Computed values

Within r2SCAN, the (001) face of ThCaGe$_3$ (#71) is found to have a work function φ of 2.1 eV.
a crystal of GaAs with beryllium doping of 10^18.35 per cm³, thermally annealed at 575 °C following 575 °C growth at anion share 0.5 under hydrogen at 10^−0.5 bar was studied in VASP (PBEsol) (remark: an upper limit), where its decimal logarithm of the compensation charge density in cm⁻³ equals 12.
Within our DFT code (LDA), BaRuO3 on BO2-ended BaZrO3 at −2% strain, with Sr in its skin is found to have a dead-layer EOT of 0.0957 Å of SiO₂ and an electron Schottky barrier of 1.69 eV.
PtRb$_2$H$_6$ (#225) was studied in r2SCAN, where its net spin moment equals 0.0 μB/atom.
CaSrSiSe$_2$S$_2$ (#62) was studied in r2SCAN, where its net spin moment equals 0.0 μB/atom.
scheelite-type calcium selenate was studied in HSE06, where its calculated lowest direct bandgap equals 5.83 eV.
The (10$\bar{1}$1) face of InPtLi$_4$ (#191) was studied in r2SCAN, where its γ$_{surf}$ equals 0.8 J m-2.
Within r2SCAN, rhombohedral TmOF (remark: 4f moments left out) is found to have a net spin moment of 0.0 μB/atom.
Within r2SCAN, P in Ge(001) under Cl at Δμ = −0.05 eV is found to have a clearing threshold in Δμ of -0.842 eV, a distance in Δμ to the closest phase boundary of 0.76 eV and an energy of segregation of -0.678 eV.
Within r2SCAN+rVV10, Hg$_2$MgBaS$_4$ (#23) is found to have a D$_{calc}$ of 5.55 g cm⁻³ and a cohesive energy of 3.38 eV per atom.
Within VASP (PBE), Cu on Cu(100) at +2% strain, at 345 K and 0.1 ML/s is found to have a diffusion barrier on the terrace of 0.575 eV, a migration barrier over a descending step of 0.671 eV, a decimal logarithm of the island density per square centimetre of 12.66, a fraction of the seed layer still exposed at 1 ML of 25.9 % and a fraction exchanged into the seed of 0.0 %.
Within r2SCAN+rVV10, ZrAg$_2$Br$_6$ (#148) is found to have a D$_{calc}$ of 5.12 g cm⁻³, an E$_{compound}$ − E$_{competing}$ phases of 6 meV atom⁻¹ and a cohesive energy of 3.42 eV per atom.
Within r2SCAN, NaLiO2 (P63/mmc) is found to have a D$_{calc}$ of 2.56 g cm⁻³, an E$_{compound}$ − E$_{competing}$ phases of -28 meV atom⁻¹ and a cohesive energy of 3.48 eV per atom.
MoS2: monolayer MoS2 with 1 Mo, 1 N and 2 O added, and 2 S removed, structure bb8887 was studied in our DFT code (PBEsol), where its relative energy (starting structure = 0) equals 0.03 eV.
LiPr2Ni2 (P4/mbm) was studied in r2SCAN (remark: 4f moments left out), where its net spin moment equals 0.0 μB/atom.
Cd$_2$Au$_2$Np (#12) was studied in r2SCAN, where its ΔE$_f$ equals -0.4 eV per atom.